the study of doping limits (r²SCAN, against HSE06's band edges) gives α-Mg₂C₃ a n-type doping limit below the conduction-band bottom of -0.35 eV and a p-type doping limit above the valence-band top of 0.44 eV.

r²SCAN+rVV10 predicts that the (101̄4) surface of RbAcS₂ (space group R3̄m) has a surface energy of 0.48 J/m².

PET-MAD, on structures that it relaxed and DFT didn't gives the (010) surface of CoTeSe (space group Pca2₁) (remark: on (010), O next to Co, H to Se) a barrier to splitting gaseous H2O by a learned potential, which relaxed the structures of 1.47 eV, a barrier to splitting adsorbed H2O by a learned potential, which relaxed the structures of 1.69 eV, a transition-state energy for splitting H2O by a learned potential, which relaxed the structures of 1.47 eV and an energy of H2O's fragments side by side by a learned potential, which relaxed the structures of 1.40 eV.

a learned potential, on a structure that the potential relaxed and DFT didn't predicts that Si2H2S3 (space group Cmcm) has a volume by a learned potential, on a structure that it relaxed and DFT didn't of 19.55 Å³ per atom, a formation energy by a learned potential, on a structure that it relaxed and DFT didn't of -0.497 eV per atom and an energy above rivals by a learned potential, on a structure that it relaxed and DFT didn't of 31 meV per atom.

r²SCAN+rVV10 gives Na4TiTeSe3 (space group Pnma) a net moment of 0.00 μB per atom.

r²SCAN+rVV10 gives AgSO3 (space group P321) an energy of formation of -1.01 eV per atom.

r²SCAN+rVV10 predicts that Ca₂ZnTiO₅ (space group Pnma) has an electron self-trapping energy of 0.07 eV and a depth of the self-trapped electron's level of 0.69 eV.

r²SCAN+rVV10 gives the (013) surface of Cs5RbPtTe2 (space group Pnma) a surface energy of 0.32 J/m².

r²SCAN predicts that Cu at infinite dilution in WMoC (space group P31m) has a heat of solution of Cu of 1.02 eV, a heat of solution of Cu at saturation of 1.02 eV, a change of volume by one atom of Cu of -1.7 Å³ and an excess of the heat at saturation over that from the element of 0.00 eV.

r²SCAN gives MgPdIn (space group F4̄3m) a density of 6.45 g/cm³, an energy above competing phases of 55 meV/atom, a cohesive energy of 3.23 eV/atom and a states at Fermi level of 0.44 per eV per atom.

HSE06 predicts that FeZr₄Ru₃Te₄ (space group Pm) has a calculated band gap of 0.00 eV.

optB86b-vdW predicts that Ga₃Te₂S (space group Cm) has an exfoliation energy of 17.9 meV/Å².

r²SCAN gives Ba₂SrTi₂O₇ (space group I4/mmm) a density of 5.69 g/cm³, an energy above competing phases of 10 meV/atom and a cohesive energy of 6.27 eV/atom.

r²SCAN+rVV10 predicts that the (0001) surface of TlCu₃S₂ (space group P3̄m1) has an ionization potential of 4.57 eV.

HSE06+D3 gives GeSi₈C₉ (space group P3m1) a net moment of 0.00 μB per atom.

r²SCAN gives Ti3Ge (space group I4/mmm) a volume of 16.2 Å³ per atom.

PBEsol gives C40 TaGe₂ a density of 11.42 g/cm³, an energy above competing phases of -73 meV/atom and a states at Fermi level of 0.41 per eV per atom. Experimentally, it has a density of 11.392 g/cm³ (CrSi2 type, X-ray density).

PBEsol predicts that Ti₂PbB₂ (space group P6̄m2) has a net moment of 0.00 μB per atom.

r²SCAN gives the (110) surface of Sc₄MgCu₃ (space group Im3̄m) a surface energy of 1.23 J/m².

r²SCAN predicts that CuBeTe₂ (space group R3m) (slab: large) has an adsorption energy of CO by r2SCAN of -0.85 eV.

r²SCAN+rVV10 gives Ga₃₈As₃₃ (space group P31m) (remark: the magnetic order is undecided) a net moment of 0.04 μB per atom.

r²SCAN gives ScZr₃C₄ (space group I4/mmm) a bulk modulus of 212 GPa.

r²SCAN predicts that the (11-22) surface of VReSi4 (space group P6422) has a work function of 4.47 eV.

r²SCAN gives Ni2Pt3 (space group P-1) a bulk modulus of 227 GPa.